First-principles data

* BiSi3 (space group Im-3m), -1% biaxial strain in the (001) plane: r²SCAN (remark: doubtful) mean Fermi velocity 9.355 10⁵ m/s